When Ti$_2$Ge$_5$C$_7$ (R3m, No. 160) (+1.2% biaxial strain parallel to (0001)) is calculated with r2SCAN meta-GGA, the lattice constant a is 3.299 Å, the lattice constant c is 55.87 Å, the density is 5.136 g/cm³, the mean distance to the nearest neighbour is 1.996 Å, the shortest distance from C to its first shell of neighbours is 1.963 Å and the longest distance from C to its first shell of neighbours is 2.064 Å.
We ran r2SCAN+D3(BJ) on ordered InSe$_{0.75}$S$_{0.25}$ (Cm, No. 8) and found that its lattice constant a is 16.91 Å, its lattice constant b is 3.985 Å, its lattice constant c is 6.898 Å, its density is 5.253 g/cm³, its mean distance to the nearest neighbour is 2.599 Å and its β of the conventional cell is 97.77 °.
We ran r2SCAN meta-GGA on Mo$_2$SrGe$_2$C (P4/mmm, No. 123) and found that its lattice constant a is 4.220 Å, its lattice constant c is 5.806 Å, its density is 7.015 g/cm³, its mean distance to the nearest neighbour is 2.399 Å and its mean distance from Ge to its 5 nearest neighbours is 2.641 Å.
We ran r2SCAN meta-GGA on Cu$_2$YAs$_2$ (P$\bar{3}$m1, No. 164) and found that its lattice constant a is 4.053 Å, its lattice constant c is 6.532 Å, its density is 6.538 g/cm³ and its mean distance to the nearest neighbour is 2.518 Å.
When nitrosyl fluoride (P2$_1$2$_1$2$_1$, No. 19) (at a pressure of 1.5 GPa) is calculated with rVV10, the lattice constant a is 4.179 Å, the lattice constant b is 3.541 Å, the lattice constant c is 9.691 Å, the density is 2.269 g/cm³ and the change in volume is -11.55 %. In the lab, NOF (solid) at ambient pressure shows a density of 1.719 g/cm³ (solid, below melting point).
We ran r2SCAN meta-GGA on Cu$_2$RhBa (R$\bar{3}$m, No. 166) and found that its lattice constant a is 4.298 Å, its lattice constant c is 16.19 Å, its density is 7.066 g/cm³ and its mean distance to the nearest neighbour is 2.628 Å.
When ScAl2N3 (I-4m2) is calculated with r2SCAN meta-GGA, the lattice constant a is 3.202 Å, the lattice constant c is 13.70 Å, the density is 3.333 g/cm³, the mean distance to the nearest neighbour is 1.942 Å, the shortest distance from N to its first shell of neighbours is 1.914 Å and the longest distance from N to its first shell of neighbours is 2.075 Å.
We ran r2SCAN+D3(BJ) on STe$_2$ (Fmmm, No. 69) (remark: doubtful: the k-mesh, or the interpolation on it, may be too coarse) and found that its lattice constant a is 6.111 Å, its lattice constant b is 6.296 Å and its lattice constant c is 9.122 Å.